thermal ALD of Al₃Sc on Al/Sc-terminated Al₃Sc(111) from Sc(N(CH₃)₂)3, then AlCl₃, then H₂ (doses: 10 Pa for 2 s then 100 Pa for 10 s then 100 Pa for 10 s, with 5 s purges) was studied in a mean-field microkinetic model on r²SCAN+rVV10//rev-vdW-DF2 (worse than guessing on published processes) (remark: this model missed its lab check; growth from the precursor alone may be false; the model has no sink for the precursor's carbon, so any that stays limits growth; saturation is unsure, as dense layers rebuild the surface; no growth of Al3Sc, with solid ScN favoured; that may be false, as this functional puts deposition too far uphill; not yet steady), where its net number of Sc atoms deposited per unit area per cycle at 100 °C equals 0.0050 atoms/nm².

H adatom on Rh(211) precovered with 5.6 O atoms per nm² (surface cell area 1.07 nm²) was studied in RPBE//rev-vdW-DF2 (remark: the same calculation in rev-vdW-DF2 missed its lab check on clean surfaces; the search may have missed a lower arrangement of the layer), where its E_form (ref. H₂(g)) equals -0.26 eV and its change in adsorption energy relative to the clean surface (positive = weaker binding) equals 0.17 eV.

gaseous Pt(MeCp)HMe2 (name: hydridodimethyl(methylcyclopentadienyl)platinum) was studied in ωB97M-V//ωB97X-D3(BJ), where its C 2p character of the excess-electron orbital in the rearranged anion equals 61 %, its Pt 5d character of the excess-electron orbital in the rearranged anion equals 20 %, its H 1s character of the excess-electron orbital in the rearranged anion equals 14 % and its r.m.s. radius of the captured electron's orbital in the anion after structural rearrangement equals 2.2 Å.

Within HSE06 ΔSCF on r²SCAN geometries, an O atom (neighbours Ga at 1.81 Å (which has 4 O), In at 2.06 Å (5 O), In at 2.11 Å (6 O); 2.13 Å from the defect) at an O vacancy (charge +2; the missing O was bonded to 1 In, 1 Ga and 1 Zn; nearest metals Ga at 2.4 Å, In at 2.5 Å, Zn at 2.6 Å, Ga at 2.8 Å and Zn at 3.3 Å) in amorphous InGaZnO4 of low density (5.24 g/cm³) (remark: not checked against measurements; a learned potential made the glass; without the cell's charged background, about 0.2 eV higher per unit of positive charge) is found to have a core-electron binding energy shift ΔCEBE of O 1s from the O mean in the defect-free film of 0.68 eV.

Interstitial Si next to substitutional As in diamond cubic elemental silicon (total magnetic moment 0 μB for q = +1 and 1 μB for q = 0) was studied in HSE06 (remark: it has rearranged away from the named sites; one vibration describes it poorly; such values missed their lab check), where its Huang–Rhys factor on the q = +1 potential energy surface, starting from the q = 0 structure equals 22, its effective mode energy in charge state +1, one-dimensional +1/0 configuration coordinate equals 14 meV, its Huang–Rhys factor on the q = 0 potential energy surface, starting from the q = +1 structure equals 24, its effective mode energy in charge state 0, one-dimensional +1/0 configuration coordinate equals 13 meV, its PL band width W(0 K) for electron capture by the +1 state equals 0.07 eV and its FWHM at 0 K of the luminescence from hole capture by a centre of charge 0 equals 0.07 eV.

Within DD-r²SCAN, S on O's site next to Zr on Hf's site in monoclinic HfO2 in P21/c (in its lowest form at each charge) (remark: its two charges lie on unlike sites or axes; not checked against measurements) is found to have a (2+/0) level relative to the valence band maximum of 2.40 eV, a dε(+2/0)/dP, referenced to the VBM of -10 meV/GPa and a pressure coefficient of EC − ε(+2/0) of 17 meV/GPa.

the surface reaction Ta(CH₃)₂(NH)* → Ta(CH₃)₂* + NH* on the N termination of ε-phase TaN(10-11) was studied in rev-vdW-DF2 (remark: the saddle has no imaginary mode on a rigid slab), where its Ta-N separation at the saddle point for the dissociating bond equals 3.27 Å, its net Bader charge of the adsorbate at the transition state equals -0.43 e and its zero-point energy correction to the forward activation energy equals 0.02 eV.

An In atom (bonded to 4 O; to 5 O without the defect; 2.28 Å from the defect) at an O vacancy with one H 2.2 Å away (charge -1; as H on metal; the missing O was bonded to 2 In and 2 Ga; the metals nearest to the vacant site are In at 1.5 Å, Zn at 1.7 Å, In at 2.3 Å, Ga at 2.8 Å and Ga at 3.7 Å) in amorphous mixed oxide of indium, gallium and zinc in the atomic proportions 4:2:3 was studied in r2SCAN (remark: such values missed their lab check, which had only other elements; a learned potential made the glass; metals trap two of the electrons, and in HSE06 such forms are almost never as stable as charge +1), where its indium-115 quadrupolar coupling C_Q equals -210 MHz and its quadrupole asymmetry parameter η equals 0.52.

Within HSE06 on r²SCAN geometries, a Zn atom (neighbours O at 1.92, 1.93, 1.98 and 2.08 Å; nearest metal In at 2.90 Å; 2.21 Å from the defect) at an O vacancy (charge +2; the missing O was bonded to 1 In and 2 Zn; nearest metals Zn at 2.2 Å, In at 2.2 Å, Zn at 2.2 Å, Zn at 2.5 Å and Zn at 2.8 Å) in a-InZnO (In:Zn = 1:3) (remark: such values missed their lab check; a learned potential made the glass) is found to have a ⁶⁷Zn quadrupole coupling constant (C_Q) of 25.2 MHz and a quadrupole asymmetry parameter η of 0.36.

Within LAK ΔSCF on r²SCAN geometries, a metal with a share of the trapped electrons at interstitial H (charge -1; with two electrons trapped on metals) in amorphous mixed oxide of indium, gallium and zinc in the atomic proportions 3:2:1 (remark: not checked against measurements; a learned potential made the glass; most sites may ionize in a larger cell; some sites include a lasting rearrangement of the glass; most sites are probably less stable than at charge +1) is found to have a 1σ spread of the In 3d core-level binding-energy shift over 45 sites where that atom is In of 0.25 eV.

Within PBEsol, the band of the O-H stretch of hydrogen-bonded OH bonded to Si (the lower in wavenumber of 2 such; one mode per cell) at the reacting site after the step O-Hf(C5H5)(NMe2)2* → O-HfH(C5H5)(NMe2)* + MeN=CH2 (earlier: HfCp(NMe2)3 binds at O-H and loses NMe2 as HNMe2) on OH-terminated α-cristobalite SiO₂(101) with 4.9 single Si-OH groups per nm² (cell area 1.6 nm²) (remark: such values missed their lab check in r2SCAN+rVV10; the product may have lower forms) is found to have a harmonic vibrational frequency of 3248 cm-1.

F atoms dispersed at random in the lattice interstices of copper dialuminide (CuAl₂) in #140 (2.9 for every 100 atomic sites of the perfect crystal) was studied in r²SCAN on PBEsol geometries, where its N(EF) equals 0.31 states/(eV atom).